Calculated properties

crystal & case & method & mean BEC of Mn [e] & mean BEC of Hf [e] & mean BEC of Zr [e] & mean BEC of O [e] \\
\hline
Hf0.5Zr0.5O2:Mn (6.25 cat%) in the monoclinic P21/c phase with compensating V_O on 3.12% of sites & zero external stress, random alloy modelled by one Hf15Zr15Mn2O62 SQS & r²SCAN+rVV10 & 2.42 & 5.13 & 5.21 & -2.58 \\
polar orthorhombic (Pca21) Hf0.5Zr0.5O2 with Mn on 3.12% of the cation sites and compensating vacancies on 1.56% of the O sites & zero external stress, random alloy modelled by one Zr16Hf15MnO63 SQS & r²SCAN+rVV10 & 2.45 & 5.23 & 5.31 & -2.63 \\